Crystal & Symmetry & Functional & Interband ε2 (0.5 eV) & Interband ε2 (0.75 eV) & Interband ε2 (1 eV) & Interband ε2 (1.25 eV) & Interband ε2 (1.5 eV) & Interband ε2 (2 eV) \\
\hline
V$_{2}$ScSr$_{3}$O$_{9}$ & P$\bar{3}$m1 & r²SCAN+U & 7.8 & 2.5 & 1.1 & 0.23 & 0.01 & 0.03 \\
RhSc$_{2}$Si$_{3}$ & Cm & r2SCAN & 63 & 58 & 49 & 33 & 25 & 20 \\